Computed values

compound; symmetry; theory; lattice constant a [Å]; cell parameter along the c axis [Å]; lab value
SrZn5; P6/mmm; DFT-r2SCAN; 5.479; 4.201; a = 5.549, c = 4.283 Å (D2d)